At the r2SCAN+rVV10 level, a C atom (in a molecule with no bond to the surface; bonded to 3 H and C; one of 2 alike) of intact adsorbed Ru(EtCp)2 on hydroxylated α-Al2O3(0001), with 15.3 bridging OH per nm² (coverage 0.73 per nm²) shows a bond length C-H of 1.09 Å, a bond length C-C of 1.52 Å and a height above the adsorbate-free surface's top heavy atom of 3.1 Å.